Computed values

Crystal & System & Theory & Remark & Result \\
\hline
elemental silicon (Si) & C-O pair ($\mathrm{C_{Si}}$–$\mathrm{O_{i}}$), charge 0, Cs symmetry, local vibrational mode: the 2nd highest of 5 & HSE06 at r2SCAN's lattice & - & harmonic mode frequency ω (64-site supercell, Brillouin zone sampled at one point) 695 cm-1 \\
α-cristobalite SiO$_{2}$(101) with a single-silanol density of 4.9 nm⁻² & band of the skeletal bend at C bonded to Mo and O (mixed with the skeletal bend at Mo bonded to five C and O; the highest in wavenumber of 4 such; 2 modes per cell) at the reacting site after the step Mo(CO)6 → Mo(CO)5* + CO, cell area 1.6 nm² & r2SCAN+rVV10 & such values missed their lab check in r2SCAN+rVV10; the product may have lower forms & intensity-weighted mean harmonic frequency 613 cm-1; harmonic frequency ω of the deuterated analog (D for H) 612 cm-1 \\